First-principles data

Task: estimate the rev-vdW-DF2 result for the band of the O-H stretch of weakly hydrogen-bonded OH bonded to Si (the lower in wavenumber of 2 such; one mode per cell) at the reacting site before the step Al-O-H* + HfCl4 → Al-O-HfCl3* + HCl (earlier: AlMe3 monomer binds at O-H and loses Me as CH4, then H2O replaces the grafted group's Me with OH, releasing CH4 (twice)) on SiO2(101) (α-cristobalite, 4.9 single silanols/nm²) (cell area 1.6 nm²) (remark: not checked against measurements).
Answer: infrared intensity (per cell, field normal to the surface) 15 km/mol